First-principles data

As measured, CaB6 (Pm-3m) has a formation enthalpy of -28.6 kcal/mol (298 K). calcium hexaboride [Pm-3m] was studied in DFT-PBE, where its formation energy equals -0.41 eV per atom.
Within PET-OMat-S (machine-learned potential), VMoN2 [Imm2] is found to have a formation energy of -0.87 eV per atom.
HfSnS4 [I-4] was studied in PET-OMAD-S (machine-learned potential), where its formation energy equals -0.73 eV per atom.
Within DFT-PBE, Ag2CuIn [I-4m2] is found to have a formation energy of 0.02 eV per atom.
Within DFT-PBE, AgCuSn [R3m] is found to have a formation energy of 0.16 eV per atom.
Within DFT (LDA), ZrCu [P4/nmm] is found to have a formation energy of -0.15 eV per atom.
Within DFT (LDA), Hf4SiGe3S4 [I-42m] is found to have a formation energy of -1.28 eV per atom.
Ti2ZrC3 [I4/mmm] was studied in DFT-PBE (remark: doubtful: it includes the strain energy of another functional's geometry), where its formation energy equals -0.82 eV per atom.
Within DFT-PBEsol, Sb2AlP3 [I-4m2] is found to have a formation energy of 0.14 eV per atom.
cesium silver antimony chloride double perovskite [Fm-3m] was studied in DFT-r2SCAN, where its formation energy equals -1.51 eV per atom.
Within DFT-PBE, Ta2NbN3 [P-62m] is found to have a formation energy of -1.17 eV per atom.
ordered Sn0.25Si0.75 [P-4m2] was studied in TPSS, where its formation energy equals 0.14 eV per atom.
AlBNAs [R3m] was studied in revPBE, where its formation energy equals -0.49 eV per atom.
HfMoC [P3m1] was studied in DFT (LDA), where its formation energy equals -0.47 eV per atom.
Within PET-OMat-S (machine-learned potential), Mo3Al5 [P4/mmm] is found to have a formation energy of -0.12 eV per atom.
Experimentally, BaS (Fm-3m) has a formation enthalpy of -460 kJ/mol (298 K). Within PBE+D3(BJ), rock salt barium sulfide is found to have a formation energy of -2.25 eV per atom.